- amorphous Si90Al10 oxynitride with 82% N: r²SCAN with HSE06's shift (remark: a learned potential made the glass) theoretical band gap energy by the Tauc method 4.80 eV, n at 633 nm 1.974